Simulation summary

r2SCAN+rVV10 predicts that SiH2(NHtBu)2 adsorbed on bare monoclinic HfO2(-111) (coverage 0.76 per nm², intact) (remark: at best metastable, as a reacted form is lower in r2SCAN+rVV10) has an E<sub>def</sub>(surface) of 0.62 eV, an adsorbate preparation energy of 2.23 eV, an adsorbate-slab interaction energy, excluding deformation energies of -5.34 eV and a nonlocal vdW term of the adsorption energy of -0.89 eV.
optB88-vdW//rev-vdW-DF2 gives NO adsorbed on the W (110) facet (remark: the same calculation in rev-vdW-DF2 missed its lab check; some starts fell apart, so it may be short-lived) an E<sub>ad</sub> (negative = bound) of -3.73 eV and a formation energy E<sub>f</sub> with respect to gaseous NH<sub>3</sub>, H<sub>2</sub>O and H<sub>2</sub> of 0.36 eV.